Calculated properties

Crystal	Case	Method	Remark	Electron affinity [eV]
BiSbSe3	atomically thin sheet, +4.8% equibiaxial in-plane strain	PBE0@PBE	-	5.17
In3Al2GaSe6	atomically thin sheet, +2.25% uniaxial strain along the shortest lattice vector, other dimensions fixed	DFT (PBE)	doubtful	4.63
NiC2N2S2	atomically thin sheet	r2SCAN+rVV10	-	4.52
tungsten telluride	atomically thin sheet	HSEsol	-	3.37
HfPtSe2Te2	atomically thin sheet, +1.5% equibiaxial in-plane strain	rSCAN	doubtful	4.84
indium oxychloride	atomically thin sheet	hybrid DFT (HSE06)	-	4.47
ordered WSe1.5Te0.5	atomically thin sheet, -1% equibiaxial in-plane strain	r2SCAN+rVV10	doubtful	3.80